LDA gives a neutral missing Ge atom (VGe) in Sn2GeSi5 in Cmm2, no. 35 (32-atom simulation cell) (remark: doubtful) a net spin magnetization integrated over the cell of 0.190 Bohr magnetons and a highest spin magnetic moment among all atomic sites of 0.056 Bohr magnetons. r²SCAN predicts that a Ga atom occupying an Al lattice site (GaAl) (12-fold site) in ε-Fe5Al8 (substitution level 1/16) has a density of electronic states g(E) within roughly 0.4 eV on either side of the Fermi level of 0.359 states/eV per atom, a degree of spin polarisation around EF of -31.26 %, a net spin magnetization integrated over the cell of 16.59 Bohr magnetons and a highest spin magnetic moment among all atomic sites of 2.243 Bohr magnetons. TASK predicts that Ta2Co2Al in P4/mbm, no. 127 has a density of electronic states g(E) within roughly 0.4 eV on either side of the Fermi level of 0.527 states/eV per atom. GGA-PBEsol gives AlGaSiO5 in Cmc2_1, no. 36 a speed of sound (shear waves, polycrystal) of 4.648 km/s and an elastic Debye temperature θD of 725.9 K. r²SCAN predicts that MgHgTe2 in I-42d has a me* of 0.12 m_e. HSE06 predicts that the (11-20) surface of Sc2PAs in P63/mmc (5.6 Å film) has a calculated direct gap Eg,dir of 0.601 eV. mBEEF predicts that Sc2Au3In(10-10) surface in P-3m1, no. 164 (8.2 Å thick film) (remark: doubtful: it includes the strain energy of another functional's geometry) has an E_surf of 1.11 J m⁻². r²SCAN predicts that a Zr atom occupying a Hf lattice site (ZrHf) (next to 12 Al, 1 Hf and 3 Ti) in Hf3TiAl8 in R3m, no. 160 (substitution level 1/12) has a substitutional energy of -0.28 eV. GGA-PBEsol predicts that fluorite-type PtAl2(3 1 1) surface (10.7 Å thick film) has a work function Φ of 4.42 eV. HSE06 predicts that the (100) surface of ZrTaCoSi2 in I-4m2 (7.5 Å film) (remark: doubtful: it includes the strain energy of another functional's geometry) has an E_surf of 2.29 J m⁻². PET-OMAD-S (machine-learned potential) predicts that a neutral missing Ta atom (VTa) (site 1 of 4) in Ta4NbMoC3 in P3m1, no. 156 (36-atom cell, chemical potentials of the pure elements) has a formation energy E_f of 4.64 eV. WC predicts that a Hf atom occupying a Ta lattice site (HfTa) in ScTaRuIr in F-43m, no. 216 (substitution level 1/8) has a density of electronic states g(E) within roughly 0.4 eV on either side of the Fermi level of 0.810 states/eV per atom. HSE06 gives a thin (10-10)-oriented layer of Ca3Mg3In2Ga (around 14 Å in thickness, indices relative to the ordered structure's axes, outermost Ca exchanged for Ba) a calculated VBM–CBM gap of 0.00 eV. mBEEF predicts that HfNbTi3C5 in I4mm, no. 107 (remark: doubtful: it includes the strain energy of another functional's geometry) has a formation energy of -0.89 eV/atom. r²SCAN gives Ag3MnF7(0 1 0) surface in Cm, no. 8 (10.6 Å thick film) a net magnetization of 0.27 μB per atom. r²SCAN predicts that Zr3AgZn2 in P4/mmm, no. 123 has a density of electronic states g(E) within roughly 0.4 eV on either side of the Fermi level of 0.694 states/eV per atom. HSE06 gives MgZrPdAg(1 1 0) surface in F-43m, no. 216 (18.6 Å thick film) a density of electronic states g(E) within roughly 0.2 eV on either side of the Fermi level of 0.510 states/eV per atom. HSE03 predicts that Pt3CuAl6(11-20) surface in P3m1, no. 156 (8.4 Å thick film) has a calculated VBM–CBM gap of 0.00 eV. GGA-PBEsol predicts that Ni3Sn2Sb2(0 1 0) surface in Cm, no. 8 (6.0 Å thick film) has an E_surf of 1.09 J m⁻². r²SCAN+SOC predicts that a neutral Ge vacancy in CaZnGe in P63/mmc (24-atom cell, from the pure elements) has a formation energy E_f of 2.56 eV. HISS predicts that the (11-20) surface of YbPt2B in P6222 (6.2 Å film) (remark: doubtful: it includes the strain energy of another functional's geometry) has an E_surf of 1.57 J m⁻². r²SCAN predicts that the (100) surface of V7Sn in I4/mmm (8.5 Å film) has a work function Φ of 4.57 eV. HSE06 gives Cs2VOF5 in I4mm a calculated VBM–CBM gap of 4.92 eV. GAM predicts that Al3NiPt in P3m1 has an average volume per atom of 15.0 A^3/atom.